Computed values

H_O in a-InScO (In:Sc = 5:1), avg. over sites; HSE06 (relaxed in HSE06) (remark: a learned potential made the glass; not checked against measurements; leaves out levels buried in the valence band, so may be too shallow; some of its traps are shallow in r2SCAN, and may ionise in a larger cell); filled Kohn-Sham defect level relative to the conduction band minimum (charge -1) -1.01 eV
hydrogen-occupied oxygen vacancy (one H) in a-In-Ga-Sn-O, metal atomic ratio In:Ga:Sn = 4:1:1, avg. over sites; HSE06 (relaxed in HSE06) (remark: a learned potential made the glass; not checked against measurements; leaves out levels buried in the valence band, so may be too shallow; some of its traps are shallow in r2SCAN, and may ionise in a larger cell); filled Kohn-Sham defect level relative to the conduction band minimum (charge -1) -0.79 eV
O-vacancy defect in an a-In-Hf-O film composition of In:Hf = 5:1 (atomic), avg. over sites; DD-PBE0 (remark: a learned potential made the glass; leaves out levels buried in the valence band, so may be too shallow; some of its traps are shallow in r2SCAN, and may ionise in a larger cell); filled Kohn-Sham defect level relative to the conduction band minimum (charge 0) -1.71 eV